orthorhombic Mg2TlSn2As5 [C222, no. 21], (100) face | r2SCAN+rVV10 (remark: may be polar) | surface energy σ: 0.8 J/m^2
tetragonal AcVO4 [I4_1/amd, no. 141], point defect Si_V | derived from HSE06, and from the study of a defect (r2SCAN, against HSE06's band edges, with one trapped carrier's self-interaction removed) | energy distance of the dopant acceptor level from the valence or conduction band edge, whichever is closer: 1.77 eV
monoclinic strontium monosilicide (SrSi) [P2_1/c, no. 14] | HSE06 | calculated smallest direct gap: 0.90 eV | calculated band gap including spin-orbit coupling: 0.62 eV
triclinic tin(IV) selenide (SnSe2) [P-1, no. 2] | r2SCAN+rVV10 | compression modulus: 33 GPa
CoMn2Rh3O8 [R-3m] | r2SCAN | highest magnetic moment on any atom: 3.89 Bohr magnetons | magnetization: 0.00 T | ferromagnetic stabilization energy relative to the lowest competing magnetic order: -16 meV per magnetic atom
Ta21Se4S3 [C2/m] | r2SCAN | formation energy from the elements: -0.4 eV/atom
scheelite-type yttrium orthovanadate | r2SCAN | density: 4.78 g/cm^3 | cohesion energy: 6.63 eV/atom; vs experiment: YVO4 (I41/amd): density 4.22 g/cm³ (298 K)
tetragonal NaGa3Ge [P4/mmm, no. 123] | r2SCAN | formation energy from the elements: -0.1 eV/atom